{"formula": "orthorhombic Ag2CdSiS4", "sg": "Pmn2_1, no. 31", "case": "Zn atom occupying an Ag lattice site, 1 in 8", "xc": "GGA-PBEsol", "substitution energy [eV]": 0.40}
{"formula": "orthorhombic Sr2CuO3", "sg": "Immm, no. 71", "xc": "r²SCAN", "density of states within about 0.4 eV of the Fermi level [states/eV per atom]": 0.123}
{"formula": "orthorhombic RhCuZn6", "sg": "Pmm2, no. 25", "case": "neutral Rh vacancy, 32-atom cell", "xc": "HSE12s", "density of states within about 0.4 eV of the Fermi level [states/eV per atom]": 0.250}
{"formula": "tetragonal CrAg3S4", "sg": "I-42m, no. 121", "case": "neutral Ag vacancy (site 1 of 2), 32-atom cell", "xc": "r²SCAN", "mean outward shift of the defect site's first shell of neighbours [Å]": -0.001, "largest shift of a host atom [Å]": 0.062}